Within r2SCAN meta-GGA, CaIr4Be2Zn2 in I4/mmm is found to have an atomic volume of 14.7 Å³ per atom. CoMnO2 in Pmc2_1 was studied in r2SCAN+U, where its density equals 4.80 g cm⁻³ and its decomposition energy ΔEd (compound minus competing phases) equals 15 meV/atom. Cr4F12Na3 in R-3 was studied in r2SCAN+U, where its E_form equals -2.86 eV per atom. Within r2SCAN+rVV10, Ca2AuAs in R-3m is found to have an E_form of -1.02 eV per atom.